Simulation summary

Within r2SCAN+rVV10, the Cs₂PbBi₂(110) surface (Ibam, orthorhombic) is found to have a specific surface energy of 0.2 J m-2. Within r2SCAN+rVV10, the Zr₄GaP(201) surface (P4/mcc, tetragonal) is found to have a specific surface energy of 2.3 J m-2.